Calculated properties

Task: estimate the MACE-MPA-0+D3(BJ) (machine-learned potential) result for LaScIn2O6 in P-3m1.
Answer: lowest optical phonon at the zone centre (negative if imaginary) -105.1 cm⁻¹

Q: What does PET-OMat-S (machine-learned potential) give for CoNiF$_4$ in Cmmm, #65 (remark: without LO-TO splitting)?
A: The top optical phonon is 496 cm⁻¹.

Task: estimate the r²SCAN+rVV10 result for ordered Rb$_{0.5}$K$_{0.5}$AlH$_4$ in Cmmm, #65.
Answer: hole mass (harmonic mean over directions) 0.878 m_e

Task: estimate the rVV10 result for GeSi$_2$O$_6$ in C2, #5.
Answer: mean electron mass 0.51 electron masses

Task: estimate the SCAN result for MnO (manganous oxide) in R$\bar{3}$m, #166 (-1% strain applied along the [11$\bar{2}$0] axis).
Answer: hole mass (harmonic mean over directions) 0.846 m_e and largest spin moment on one atom 4.433 μB
Measurements on unstrained MnO (AF rB1 (rhombohedrally distorted B1), R-3m) find an ordered moment of 4.45 μB (for Mn).

Task: estimate the DFT (r2SCAN) result for Ba$_2$YCu$_3$O$_8$ in P4/mmm, #123 (+0.75% (100) biaxial strain).
Answer: volume 12.4 Å³ per atom

Q: What does DFT-PBE give for SrSc$_2$Si$_2$ in P4mm, #99?
A: The calculated smallest direct gap is 0.665 eV.

Task: estimate the PBE+D3(BJ) result for Ga2SeS in P-6m2.
Answer: elastic constant C33 38.05 GPa and elastic constant C44 10.34 GPa

Task: estimate the hybrid DFT (HSE06) result for Ti$_2$Sn$_3$O$_{10}$ in P4$_2$/mnm, #136 (remark: doubtful: it includes the strain energy of another functional's geometry).
Answer: energy relative to the Cmm2 order -4.100 meV/atom

Task: estimate the PET-OMAD-S (machine-learned potential) result for alpha-caesium lead iodide in Pm$\bar{3}$m, #221.
Answer: bulk modulus 16 GPa
In the lab, CsPbI3 (orthorhombic Pnma) shows a bulk modulus of 27.7 GPa (298 K, synchrotron XRD).

Q: What does DFT-PBEsol give for CaSnPbCl$_6$ in P312, #149 (+1.2% (0001) biaxial strain)?
A: The hole mass (harmonic mean over directions) is 0.831 m_e, the energy relative to the unstrained cell is 0.655 meV/atom and the mean in-plane stress, positive in tension is 0.350 GPa.

Q: What does mBJ give for Sr$_2$BiTaO$_6$ in Pmm2, #25 (at the lattice parameters of Ba$_2$BiTaO$_6$)?
A: The mean electron mass is 2.00 electron masses.

Q: What does PET-OMat-S (machine-learned potential) give for Dy$_2$IrNi in Fm$\bar{3}$m, #225 (+0.5% strain applied along the [001] axis)?
A: The energy relative to the unstrained cell is 0.168 meV/atom and the uniaxial stress, positive in tension is 0.542 GPa.

Q: What does MACE-MPA-0 (machine-learned potential) give for ordered LuTa$_{0.5}$Nb$_{0.5}$O$_4$ in C2, #5?
A: The shear modulus (Hill average) is 70.40 GPa, the Young's modulus (Hill average) is 184.0 GPa, the Poisson's ratio (Hill average) is 0.307, the longitudinal speed of sound in a polycrystal is 5.418 km/s, the transverse speed of sound in a polycrystal is 2.858 km/s and the elastic Debye temperature is 414.7 K.

Task: estimate the DFT-PBE result for YScH$_6$O$_6$ in P$\bar{6}$, #174.
Answer: volume 8.4 Å³ per atom

Q: What does DFT (r2SCAN) give for Na$_3$YCl$_6$ (sodium yttrium chloride) in Fm$\bar{3}$m, #225?
A: The energy relative to the P21/c structure is 154.1 meV/atom.

Q: What does optB88-vdW give for GeBi$_2$Te$_4$ in R$\bar{3}$m, #166?
A: The mean electron mass is 0.13 electron masses.

Q: What does DFT-PBEsol give for Ti2SiGe in P-6m2?
A: The volume is 16.9 Å³ per atom.

Q: What does DFT (LDA) give for WHfO$_4$ in Cmmm, #65 (+2.4% (001) biaxial strain)?
A: The density of states within about 0.2 eV of the Fermi level is 0.709 states/eV per atom.

Q: What does PBE+D3(BJ) give for ordered InSe$_{0.5}$S$_{0.5}$ in P$\bar{6}$m2, #187?
A: The elastic constant C33 is 35.99 GPa and the elastic constant C44 is 10.36 GPa.

Q: What does DFT-PBEsol give for Cr3Fe3Ni2C2 in P-4m2 (remark: doubtful)?
A: The net moment is 0.57 μB per atom.

Q: What does DFT-PBEsol give for TaNbO$_5$ in Pm, #6 (+1.6% (001) biaxial strain)?
A: The longest distance from Nb to its first shell of neighbours is 2.216 Å and the strain normal to the (001) plane is -0.996 %.

Task: estimate the MACE-MPA-0 (machine-learned potential) result for Al$_3$As$_2$Sb in P3m1, #156 (at the lattice parameters of Ga$_3$As$_2$Sb).
Answer: elastic constant C44 25.52 GPa, Poisson's ratio (Hill average) 0.294, longitudinal speed of sound in a polycrystal 5.066 km/s, transverse speed of sound in a polycrystal 2.738 km/s and elastic Debye temperature 308.2 K

Q: What does PET-OMAD-S (machine-learned potential) give for AgCu$_2$Sn in Pm, #6 (+2.4% strain applied along the [001] axis)?
A: The volume is 15.4 Å³ per atom.